Calculated properties

Ga vacancy near the interface of Al2O3 on GaN(0001), 6.1 Å inside GaN from its Ga-polar (0001) interface with Al2O3 (interface 1), bonded to 4 N
functional: TASK
remark: one site in one model; a metastable level in HSE06; the defect moves or rebonds away from this site; the same calculation in HSE06 missed its lab check
Fermi level position above the GaN VBM where the stable charge state changes between +3 and +2: 0.53 eV

near-interface V_N, SiO2 on the polar faces of GaN, 1.3 Å into GaN from interface 1, Ga-polarity (0001) face of GaN touching SiO2, 4 bonds to Ga
functional: HISS
remark: one site in one model; the defect moves or rebonds away from this site; includes a wider rearrangement of the stack; not converged with the cell's size; the same calculation in HSE06 missed its lab check
Fermi level position above the GaN VBM where the stable charge state changes between +3 and +1: 2.28 eV